| Crystal | System | Theory | Remark | Bader charge of the reacting Ta atom at the transition state [e] | Bader charge of the reacting O atom at the transition state [e] | Bader charge of the reacting Mo atom at the transition state [e] | Bader charge of the reacting Cl atom at the transition state [e] |
|---|---|---|---|---|---|---|---|
| amorphous Ta2O5 with 4.7 OH per nm² | reaction MoCl5 → MoCl4* + Cl* at a full inhibitor layer of acetic acid (bound by AcOH + OH* → C2H3O2* + H2O; 3.9 per nm²), 1.27 nm² cell | r2SCAN+rVV10 | one patch of a glass that a learned potential made; the reference layer relaxed to a lower form; the slab has a lower form | 2.97 | -1.23 | 2.29 | -0.60 |